First-principles data

Task: estimate the ωB97M-V//ωB97X-D3(BJ) result for the gas-phase reaction of Nb(N(CH3)2)5 with atomic hydrogen to form Nb(CH3NCH2)(N(CH3)2)4 and H2 (remark: this method missed its lab check on activation energies).
Answer: activation enthalpy at 298 K (from separated reactants, doublet path) 9.7 kJ/mol

Task: estimate the transition-state theory with Eckart tunneling on ωB97M-V//ωB97X-D3(BJ) result for the gas-phase silylation Cu(acac)2 + SiH2Cl2 → Cu(SiHCl2)(acac) + Hacac (Hacac: acetylacetone (enol), acac: acetylacetonate) (remark: not checked against measurements).
Answer: log10 of the rate constant in cm³ molecule⁻¹ s⁻¹ (100 °C, high-pressure limit) -34.1, log10 of the rate constant in cm³ molecule⁻¹ s⁻¹ (200 °C, high-pressure limit) -30.1, log10 of the rate constant in cm³ molecule⁻¹ s⁻¹ (300 °C, high-pressure limit) -27.4 and log10 of the rate constant in cm³ molecule⁻¹ s⁻¹ (400 °C, high-pressure limit) -25.5

Q: What does r²SCAN+rVV10 give for a 5-cation-layer (10-10) free-standing slab of La2O3 in the hexagonal P-3m1 phase (indexed on a 3.9 × 3.9 × 6.1 Å cell, bare) (remark: not checked against measurements)?
A: The mean cation Bader charge in cation layer 1 (counted from the face with the higher vacuum level) is 2.05 e, the mean cation Bader charge in cation layer 2 (counted from the face with the higher vacuum level) is 2.08 e, the mean cation Bader charge in cation layer 3 (counted from the face with the higher vacuum level) is 2.08 e, the mean cation Bader charge in cation layer 4 (counted from the face with the higher vacuum level) is 2.08 e and the mean cation Bader charge in cation layer 5 (counted from the face with the higher vacuum level) is 2.05 e.

Task: estimate the HSE06 hybrid DFT result for vanadium in an interstitial position in Ge-I (in its lowest form at each charge) (remark: a doubtful electronic state).
Answer: change in formation energy at a hydrostatic volume change of -1.5% (charge +1, Fermi level at the valence band top) 84 meV, change in formation energy at a hydrostatic volume change of +1.5% (charge +1, Fermi level at the valence band top) -80 meV, change in formation energy at -2% biaxial strain in the (001) plane in the most favourable orientation (charge +1, Fermi level at the valence band top) 209 meV, change in formation energy at +2% biaxial strain in the (001) plane in the most favourable orientation (charge +1, Fermi level at the valence band top) 11 meV, change in formation energy at -1% strain under uniaxial stress along [110] in the most favourable orientation (charge +1, Fermi level at the valence band top) 96 meV and change in formation energy at +1% strain under uniaxial stress along [110] in the most favourable orientation (charge +1, Fermi level at the valence band top) 1 meV

Task: estimate the LAK with a full core hole on r²SCAN geometries result for an O atom (of a hydroxyl; neighbours In at 2.09 Å (which has 5 O), In at 2.18 Å (5 O); H at 0.968 Å; 0.97 Å from the defect) at interstitial H (charge +1; as a hydroxyl; nearest metals In at 2.5 Å, In at 2.6 Å, Ga at 2.9 Å, In at 3.2 Å and In at 3.5 Å) in amorphous InGaZnO4 with a low mass density of 5.53 g cm⁻³ (remark: such values missed their lab check; a learned potential made the glass).
Answer: shift of the onset of the O K-edge absorption (relative to the same atom without the defect) 2.66 eV and shift of the centroid of the O K-edge absorption (relative to the same atom without the defect) 0.98 eV

Q: What does TASK on r²SCAN+rVV10 geometries give for 2H-phase MoSe2 (P63/mmc) with 4.17% Re-for-Mo substitution (dopant concentration 6.7×10²⁰ cm⁻³) (bulk layered crystal, periodic array of neutral dopants, at the undoped r2SCAN+rVV10 lattice, no spin-orbit coupling) (remark: not checked against measurements)?
A: The Fermi level above the conduction band edge (undoped host with as many electrons in rigid bands) is 0.081 eV and the density of states at the Fermi level (undoped host with as many electrons in rigid bands) is 1.4e+22 per eV per cm³.

Task: estimate the HSE06 on r²SCAN geometries result for an O atom (bonded to 4 In at 2.10 to 2.33 Å) in In-Zn-O in the amorphous phase (In:Zn at. ratio 5:1) (defect-free, quenched sample 6) (remark: such values missed their lab check; a learned potential made the glass).
Answer: quadrupole coupling C_Q of ¹⁷O 3.47 MHz

Q: What does HSE06 ΔSCF on r²SCAN+rVV10 geometries give for a C atom (bonded to H, O and C) of intact adsorbed MeCHO on hydroxylated anatase TiO2(001), with 4.7 terminal OH per nm² (coverage 0.78 per nm²) (remark: the real surface's full reconstruction is left out; at best metastable, as a reacted form is lower; less sure, as electrons probably drifted into a level that the hole pulls down)?
A: The core-level C 1s binding energy (from the vacuum level of the adsorbate-free surface, calibrated to one measured line) is 293.74 eV.

Task: estimate the rev-vdW-DF2 result for the band of the Si-N stretch of NH2 bonded to Hf and Si (4 modes per cell) at the reacting site after the step N-H* + Hf(OMe)4 → N-Hf(OMe)3* + MeOH on β-Si3N4(0001) functionalized with NH2 at 6.0/nm² and NH at 6.0/nm² (1.5 nm² cell) (remark: not checked against measurements; the product may have lower forms).
Answer: infrared intensity (per cell, field normal to the surface) 230 km/mol

Task: estimate the r2SCAN meta-GGA result for an ordered alloy with F on 1 of 8 N sites in TiN (Fm-3m) (neutral Ti8N7F cell of symmetry Fm-3m, in tension along [100], other stresses relaxed).
Answer: transverse strain (along [010], at 15% tensile strain) -2.5 % and transverse strain (along [010], at 17.5% tensile strain) -2.9 %

Task: estimate the rev-vdW-DF2//r²SCAN+rVV10 result for a neutral O atom on P's site in clean GaP (110) (1.25 nm² cell) (remark: r2SCAN+rVV10 missed its lab check; includes a rearrangement of the surface).
Answer: segregation energy from the sixth atomic layer to the third atomic layer (negative if favourable) 0.06 eV and segregation energy from the sixth atomic layer to the fourth atomic layer (negative if favourable) -0.04 eV

Q: What does r²SCAN ΔSCF give for Ag_{Hf} in HfO4Zr (No. 7) (polar orthorhombic phase, Hf and Zr in alternate (001) planes, charge -1, atom: O with 1 Ag at 2.02 Å, 1 Hf at 2.14 Å and 1 Zr at 2.17 Å, 2.0 Å from the defect) (remark: such values missed their lab check)?
A: The core-level O 1s binding-energy shift (relative to the same site in the perfect crystal) is -0.31 eV, the core-level O 1s binding-energy shift (relative to the mean over O's sites in the perfect crystal) is -0.53 eV, the initial-state part of the O 1s shift (relative to the same site in the perfect crystal) is 0.48 eV and the final-state (screening) part of the O 1s shift (relative to the same site in the perfect crystal) is -0.79 eV.

Q: What does HSE06 on r²SCAN geometries give for an H atom (neighbours Zn at 1.62 Å (which has 3 O), In at 2.00 Å (5 O), In at 2.44 Å (5 O); nearest O at 2.58 and 2.67 Å) at an O vacancy holding one H (charge +1; as H on metal; the missing O was bonded to 3 In and 1 Zn; nearest metals Zn at 1.9 Å, In at 2.1 Å, In at 2.2 Å, In at 2.8 Å and Zn at 3.0 Å) in amorphous In-Ga-Zn oxide (In:Ga:Zn = 5:1:3) (remark: such values missed their lab check, which had only other elements; a learned potential made the glass)?
A: The quadrupole coupling C_Q of ²H is 0.054 MHz and the field-gradient asymmetry η is 0.48.

Q: What does PW6B95-D3(BJ)//ωB97X-D3(BJ) give for the gas-phase oxidative addition Ir(hfac)(CO) + CH4 → IrH(hfac)(CH3)(CO) (hfac: hexafluoroacetylacetonate) (remark: the same calculation in ωB97M-V missed its lab check on activation energies)?
A: The transition-state enthalpy at 298 K (relative to the separated reactants, singlet path, step 2 of 2) is -85.3 kJ/mol.

Task: estimate the HSE06 on r²SCAN geometries result for a Zn atom (bonded to 4 O; 2.98 Å from the defect) at an O vacancy holding two H (charge 0; as two H on metals; the missing O was bonded to 3 In and 1 Zn; nearest metals In at 2.1 Å, In at 2.1 Å, Zn at 2.3 Å, In at 2.5 Å and Zn at 2.9 Å) in non-crystalline In–Ga–Zn oxide with [In]:[Ga]:[Zn] = 3:1:1 (remark: such values missed their lab check; a learned potential made the glass).
Answer: quadrupole coupling C_Q of ⁶⁷Zn 18.2 MHz

Task: estimate the r2SCAN meta-GGA result for an O atom (bonded to 1 In and 3 Zn; 3.81 Å from the defect) at interstitial H (charge -1; as a hydroxyl; nearest metals Zn at 2.6 Å, Zn at 2.6 Å, Zn at 2.6 Å, Ga at 2.7 Å and Zn at 2.7 Å) in non-crystalline In–Ga–Zn oxide with [In]:[Ga]:[Zn] = 1:3:6 (remark: such values missed their lab check; a learned potential made the glass; metals trap two of the electrons, and in HSE06 such forms are almost never as stable as charge +1; includes a lasting rearrangement of the glass; the sign means little, as η is near 1).
Answer: quadrupole coupling C_Q of ¹⁷O -1.46 MHz and field-gradient asymmetry η 0.98

Task: estimate the RPBE result for Ti on the Al site at the CSL interface between Al-terminated θ-CuAl2(001) and TiN(001) (one solute atom per 0.72 nm², matched at 1:4 surface cells, rotated by 0°, TiN strained by 0.3% and 0.3%) (remark: not checked against measurements; an idealized interface, with no sites tried inside the TiN).
Answer: segregation energy from a substitutional site in bulk CuAl2 (negative if bound) (most stable site) -0.16 eV

Q: What does r2SCAN meta-GGA give for a Ga atom (bonded to 5 O at 1.89 to 2.15 Å) in In-Ga-O in the amorphous phase (In:Ga at. ratio 1:1) (defect-free, quenched sample 8) (remark: such values missed their lab check; a learned potential made the glass; the sign means little, as η is near 1)?
A: The quadrupole coupling C_Q of ⁷¹Ga is 15.2 MHz and the field-gradient asymmetry η is 0.91.

Task: estimate the HSE06-D3(BJ)//r²SCAN+rVV10 result for the ligand transfer F* + Sn(acac)2 → acac* + SnF(acac), which hands acac to a top Hf atom (originally bonded to 5 F and 1 O) on amorphous HfO2 with 6.7 F per nm² (1.19 nm² cell) (remark: r2SCAN+rVV10 missed its lab check on barriers; a higher saddle may lie on the way; a lower path may exist; a more strongly bound state lies off this path; one patch of a glass that a learned potential made; the saddle may be that of another motion; the surface is metastable, as it has a lower form).
Answer: overall barrier (largest rise from any state to a later one, desorption included) 1.07 eV

Q: What does HSE06 hybrid DFT give for vacant O site near the junction of SiO2 with the (111) surface of Si (2.4 Å into the amorphous SiO2 from interface 1, at a site bonded to 2 Si, Fermi level at the VBM of Si, against O2 molecules) (remark: one site in one model; its rebonding leaves an atom further out short of a bond; not checked against measurements)?
A: The formation energy (charge +2) is 6.05 eV.

Q: What does rev-vdW-DF2 give for an ordered monolayer of the carboxylic acid C12H25NO2 (R-COOH → RCOO* + H*, R = 11-aminoundecyl, H* on a surface anion) on clean rutile SnO2 (110) surface (remark: this kind of calculation missed its lab check; sensitive to the slab's thickness; at one density or more, not every molecule is bonded to the surface; at one density or more, protons moved, so the layer isn't quite the equation's product)?
A: The packing density with the lowest energy per molecule (out of 2.33, 3.11 and 4.66) is 2.33 molecules/nm².

Task: estimate the r2SCAN meta-GGA result for a Ga atom (bonded to 5 O at 1.91 to 1.98 Å) in amorphous In-Ga-Zn oxide (In:Ga:Zn = 3:2:1) (defect-free, quenched sample 3) (remark: such values missed their lab check; a learned potential made the glass).
Answer: quadrupole coupling C_Q of ⁷¹Ga 24.8 MHz and field-gradient asymmetry η 0.42

Task: estimate the optB88-vdW on rev-vdW-DF2 geometries result for an ordered monolayer of the alcohol C4H10O (R-OH → RO* + H*, R = butyl, H* on a surface anion) on clean α-Al2O3(1-102) surface (remark: this kind of calculation missed its lab check; at one density or more, protons moved, so the layer isn't quite the equation's product).
Answer: packing density with the lowest energy per molecule (out of 2.74 and 4.11) 2.74 molecules/nm²

Task: estimate the r²SCAN+rVV10 result for the initially bare SrO-terminated tetragonal SrTiO3(001) surface with 2 Cl in place of each of 0.8 O per nm² (1.21 nm² cell) (remark: from a provisional projection).
Answer: mean ICOHP of the intact back bonds to O before the modification (surface Ti bonded to 1 Cl of the added atoms) -4.44 eV and mean ICOHP of the intact back bonds to O after the modification (surface Ti bonded to 1 Cl of the added atoms) -5.23 eV

Task: estimate the RPBE ΔSCF on r²SCAN+rVV10 geometries result for an O atom (bonded to H, and to 4 Cu of the surface) of intact adsorbed OH on bare Cu(100) (coverage 0.99 per nm²).
Answer: core-level O 1s binding energy (from the Fermi level, calibrated to one measured line) 531.39 eV

Q: What does rev-vdW-DF2 give for the saddle-point configuration for an inward F hop at the (Co,Si)-terminated CoSi2(110) surface (1.2 F atoms/nm², between its most stable site on the surface and that up to 2.15 Å deep)?
A: The height of F above the clean surface's top atoms is -1.29 Å, the distance from F to the nearest Si is 1.77 Å, the distance from F to the nearest Co is 1.91 Å and the Bader charge of F is -0.92 e.

Q: What does harmonic transition-state theory on r²SCAN+rVV10//rev-vdW-DF2 give for the reaction Ir(cod)(Cp)* → Ir(Cp)* + cod* on Ir(211) (cod: 1,5-cyclooctadiene) (remark: the same calculation in rev-vdW-DF2 missed its lab check on barriers; the barrier may be far too high, as the path may not begin at the reactant's lowest pose; only an estimate, as no saddle converged)?
A: The log10 of the backward rate constant in s⁻¹ (300 °C, per site at unit coverages) is -44.3 and the log10 of the reaction probability per collision from the gas (300 °C) is -5.9.

Task: estimate the rev-vdW-DF2 result for the band of the antisymmetric Sn-H stretch of SnH3 bonded to Ge (one mode per cell) at the reacting site after the step SnH4(g) → SnH3* + H* (at neighbouring atoms of two dimers in one row (bare Ge and bare Ge)) on clean Si(001)-2×1 (2.4 nm² cell) (remark: the product may have lower forms).
Answer: mean length of the stretching bonds 1.720 Å

Task: estimate the r2SCAN meta-GGA result for polar Pca2₁ Hf0.5Zr0.5O2 with cation-site fractions of 6.25% Al and 6.25% Ta ((001) film at 0% biaxial strain, one quasi-random Hf14Zr14Al2Ta2O64 cell, uniform polarization reversal with oxygen crossing the cation planes, through Pbcm) (remark: not checked against measurements).
Answer: switching barrier 166.3 meV per formula unit, energy of the reversed state relative to the start, with the dopants left in place 2.7 meV per formula unit and spontaneous polarization (half the charge switched along c) 76.6 μC/cm²

Q: What does ωB97X-D3(BJ) give for the reaction VOCl3(g) + SiH2Cl2(g) → VO(SiHCl2)Cl2(g) + HCl(g) (remark: a species has a lower, rearranged form)?
A: The V-Si distance (new bond in the first product) is 2.43 Å, the V-Si Mayer bond order (new bond in the first product) is 0.87 and the Hirshfeld charge on the V in the first product is 0.37 e.

Q: What does DD-PBE0 on HSE06 geometries give for Cl on O's site next to Hf on Zr's site in monoclinic ZrO2 (P21/c) (charge 0, spin 1/2, on the O site with 3 Zr at a mean 2.09 Å, about C1 symmetry, nucleus: Zr with 7 O at 2.06 to 2.30 Å, 3.3 Å from the atom with the most spin)?
A: The net spin on the atom (in its Voronoi cell) is 0.021 electrons.

Q: What does rev-vdW-DF2//r²SCAN+rVV10 give for the removal of one surface atom as Ge(g) on Si0.5Ge0.5(100) p(2×2) buckled-dimer surface with 13.1 O atoms nm⁻² adsorbed on the initially clean surface (1.23 nm² cell) (remark: not checked against measurements; a rebuilt layer, which a real surface needn't reach; an upper bound; one random arrangement of the alloy)?
A: The removal energy (at the easiest site found, with any ligands taken from the surface) is 4.08 eV.